{"compound": "K2LiLuP2", "space_group": "P-4m2", "method": "r2SCANh", "average volume per atom [Å^3/atom]": 26}
{"compound": "Na2BaCu2As2", "space_group": "Pm", "method": "r2SCAN", "average volume per atom [Å^3/atom]": 26}